DFT results

formula & case & theory & sphere-integrated magnetic moment on the AsCl fragment after 201.25 fs [μ_B] & sphere-integrated magnetic moment on the AsCl fragment after 277.16 fs [μ_B] \\
\hline
initially clean GaAs(110) surface with Cl added to a coverage of 1.5 × 10¹⁴ cm⁻² & recoil ejection of AsCl from the surface, AsCl with 3 As-Ga bonds to the surface given 6.19 eV of translational energy straight out along the normal, its As starting 1.99 Å under the highest atom, single run in a 1.35 nm² cell at 0 K & r2SCAN molecular dynamics & 0.86 & 0.95 \\